{"compound": "Si (110) on a RuSi (110) substrate", "method": "r²SCAN+rVV10 with HSE06 band edges", "barrier height for holes going from the film to the substrate [eV]": -0.211, "barrier height for electrons going from the substrate to the film [eV]": 0.209}
{"compound": "WS2 (0001) on an Al4CO4 (010) substrate", "method": "r²SCAN+rVV10 with HSE06 band edges", "barrier height for holes going from the film to the substrate [eV]": 2.91, "barrier height for electrons going from the substrate to the film [eV]": -0.792}
{"compound": "WSe2 (0001) on an Ag2MoO4 (111) substrate", "method": "r²SCAN+rVV10 with HSE06 band edges", "barrier height for holes going from the film to the substrate [eV]": 0.0549, "barrier height for electrons going from the substrate to the film [eV]": -2.03}
{"compound": "MnF2 (100) on a GaAs (110) substrate", "method": "r²SCAN+rVV10 with HSE06 band edges", "barrier height for holes going from the film to the substrate [eV]": -1.90, "barrier height for electrons going from the substrate to the film [eV]": 1.61}
{"compound": "rhombohedral BaTiO3 (11-20) on a Ba2MgWO6 (110) substrate", "method": "r²SCAN+rVV10 with HSE06 band edges", "barrier height for holes going from the film to the substrate [eV]": -0.212, "barrier height for electrons going from the substrate to the film [eV]": -0.835}
{"compound": "Si2CN4 (100) on a GeSe (100) substrate", "method": "r²SCAN+rVV10 with HSE06 band edges", "barrier height for holes going from the film to the substrate [eV]": -1.83, "barrier height for electrons going from the substrate to the film [eV]": 2.60}
{"compound": "Fm-3m HfO2(111) on P63mc CuI(10-10)", "method": "r²SCAN+rVV10 with HSE06 band edges", "barrier height for holes going from the film to the substrate [eV]": -2.97, "barrier height for electrons going from the substrate to the film [eV]": -0.136}
{"compound": "BaSnF6 (01-12) on a Bi12SiO20 (110) substrate", "method": "r²SCAN+rVV10 with HSE06 band edges", "barrier height for holes going from the film to the substrate [eV]": -4.05, "barrier height for electrons going from the substrate to the film [eV]": 0.331}
{"compound": "Rb2Se3 (110) on a GaAs (111)B substrate, lattice match 2", "method": "r²SCAN+rVV10 with HSE06 band edges", "barrier height for holes going from the film to the substrate [eV]": -1.05, "barrier height for electrons going from the substrate to the film [eV]": -0.809}
{"compound": "Ga2AsP (100) [zincblende (110)] on a SrTiN2 (001) substrate, lattice match 2", "method": "r²SCAN+rVV10 with HSE06 band edges", "barrier height for holes going from the film to the substrate [eV]": 0.336, "barrier height for electrons going from the substrate to the film [eV]": 0.179}
{"compound": "HfSe3 (001) on a CaMnO3 (001) substrate", "method": "r²SCAN+rVV10 with HSE06 band edges", "barrier height for holes going from the film to the substrate [eV]": 1.46, "barrier height for electrons going from the substrate to the film [eV]": 0.375}
{"compound": "Na2Te (111) on a WSe2 (0001) substrate", "method": "r²SCAN+rVV10 with HSE06 band edges", "barrier height for holes going from the film to the substrate [eV]": 0.544, "barrier height for electrons going from the substrate to the film [eV]": 1.85}
{"compound": "R-3m LiCoO2(10-14) on P4mm BaTiO3(110), fit 2", "method": "r²SCAN+rVV10 with HSE06 band edges", "barrier height for holes going from the film to the substrate [eV]": 1.24, "barrier height for electrons going from the substrate to the film [eV]": 2.21}
{"compound": "InGaO3 (10-12) on a BaS (100) substrate", "method": "r²SCAN+rVV10 with HSE06 band edges", "barrier height for holes going from the film to the substrate [eV]": -2.59, "barrier height for electrons going from the substrate to the film [eV]": -2.36}
{"compound": "orthorhombic SrZrO3 (001) on a GaAs (110) substrate", "method": "r²SCAN+rVV10 with HSE06 band edges", "barrier height for holes going from the film to the substrate [eV]": -3.56, "barrier height for electrons going from the substrate to the film [eV]": 0.433}
{"compound": "BeS (110) on a Ba2PbO4 (110) substrate, lattice match 2", "method": "r²SCAN+rVV10 with HSE06 band edges", "barrier height for holes going from the film to the substrate [eV]": 0.757, "barrier height for electrons going from the substrate to the film [eV]": 2.43}